We ran LDA on olivine-type Mg2SnS4 and found that its electron band mass is 0.24 m0.
We ran PBEsol on Sc3C2F (space group P-3m1) and found that its electron band mass is 0.27 m0.
We ran PBEsol+U on BVO4 (space group Cmmm) (remark: doubtful: the gap is so narrow that the bands may be inverted) and found that its electron band mass is 0.44 m0.
We ran PBEsol+D3(BJ) on AlBN2 (space group P3m1) and found that its electron band mass is 0.47 m0.
When Na3H6TaO7 (space group R3) (biaxially strained by +2.4% in the (0001) plane, cell otherwise fixed) is calculated with PBEsol, the electron band mass is 0.54 m0.
When Sc2In3BN6 (space group Cm) is calculated with PBE, the electron band mass is 0.27 m0.
We ran LDA on CdZnAl4O8 (space group F-43m) (+1.5% uniaxial strain parallel to [110]) and found that its electron band mass is 0.31 m0.
We ran LDA (VWN) on BiAlO3 (space group R3m) and found that its electron band mass is 0.30 m0.
We ran PBEsol on ScAlO3 (space group Pm-3m) and found that its electron band mass is 0.59 m0.
We ran r²SCAN on rock-salt SrS (under 1.5 GPa) and found that its electron band mass is 0.41 m0.
We ran PBE on ZrSi2O6 (space group C222) (in the unit cell of GeSi2O6) and found that its electron band mass is 0.78 m0.
When PbSrSn2O6 (space group P4/mmm) is calculated with PBE, the electron band mass is 0.21 m0.
When InGaAl2O6 (space group R3) (+1.6% biaxial strain in the (0001) plane) is calculated with PBE, the electron band mass is 0.28 m0.
When SnGeO2 (space group Pmn21) is calculated with LDA (remark: doubtful), the electron band mass is 0.50 m0.
We ran PBE on Pb2ZrTiO6 (space group P4mm) (remark: doubtful) and found that its electron band mass is 1.04 m0.
When CdZn3Se2Te2 (space group Pm) is calculated with r²SCAN, the electron band mass is 0.11 m0.
We ran r²SCAN on CSn2N4 (space group Pm) (remark: doubtful: the gap is so narrow that the bands may be inverted) and found that its electron band mass is 0.17 m0.
When InAlO3 (space group R3c) is calculated with revPBE, the electron band mass is 0.28 m0.
When AlPO4 (space group I-4) is calculated with r²SCAN, the electron band mass is 0.56 m0.
When MgZn2O3 (space group Cmc21) (under biaxial strain of +3% in the (001) plane) is calculated with LDA, the electron band mass is 0.23 m0.
We ran PBEsol on a sheet of Bi2Te3 (+2% uniaxial strain along a shortest lattice vector) and found that its electron band mass is 0.09 m0.
When Pb3SnTi2O9 (space group Cm) (-1% uniaxial strain parallel to [010]) is calculated with LDA+U (remark: doubtful: the cell may not be fully relaxed), the electron band mass is 1.32 m0.
When Mg2SiGeO6 (space group Cm) is calculated with mBJ, the electron band mass is 0.51 m0.
When LiZnN (space group F-43m) is calculated with PBE, the electron band mass is 0.08 m0.